Simulation summary

Formula & Space group & Case & Functional & Remark & Result \\
\hline
HfTiPd2Ge4 & P4mm & - & PBEsol & - & bulk modulus 135 GPa \\
CuO & Cmce & in the SnO lattice & LDA & doubtful: it relaxed to a cell whose proportions differ from the given one's by over 8% & net magnetic moment 0.00 μB per atom \\
K3RbMgP2 & R3m & on the lattice of K3RbCdP2 & r²SCAN & - & hole mass (harmonic mean over directions) 2.481 m_e \\
MnSO4 & Cmcm & +3% shear strain between [010] and [100] & r²SCAN & - & mean distance to the nearest neighbour 1.577 Å; shortest distance from O to its first shell of neighbours 1.457 Å; longest distance from O to its first shell of neighbours 1.498 Å \\
Ti2Cd3 & Fdd2 & - & r²SCAN & - & density 7.325 g/cm³; mean distance to the nearest neighbour 2.868 Å; lattice constant a 10.35 Å; lattice constant b 14.49 Å; lattice constant c 5.233 Å; mean distance from the Cd site to its 12 nearest neighbours 3.037 Å \\
Mn2SbBi & R-3m & - & PET-OMat-S (machine-learned potential) & - & shear modulus (Hill average) 15.76 GPa; Young's modulus (Hill average) 43.65 GPa; elastic constant C11 85.20 GPa; elastic constant C12 46.64 GPa; elastic constant C13 58.28 GPa; elastic constant C33 74.61 GPa \\
Si2HCl5 & P2_1/c & - & LDA & - & theoretical smallest direct gap 4.684 eV \\
MgB2GeO6 & R-3 & [1-100], [0001] shear strain component = +4.5% & PBEsol & - & mean electron effective mass 1.06 electron masses \\
Rb2AgTlF6 & C2/m & under uniaxial strain of -1% in the [100] direction & HSE06 & - & longest distance from F to its first shell of neighbours 2.446 Å; mean transverse strain 0.370 % \\
In2B2Al3As7 & R3m & -2% biaxial strain in the (0001) plane & r²SCAN & - & lattice constant a 3.857 Å; lattice constant c 69.07 Å; density 4.795 g/cm³; mean distance to the nearest neighbour 2.312 Å; shortest distance from B to its first shell of neighbours 2.055 Å; longest distance from B to its first shell of neighbours 2.079 Å \\
LaOsAl4 & Pmma & - & r²SCAN & - & volume 19.4 Å³ per atom \\
Ti2Mo2C3 & R-3m & - & HSE06 & - & density of states within about 0.2 eV of the Fermi level 0.425 states/eV per atom \\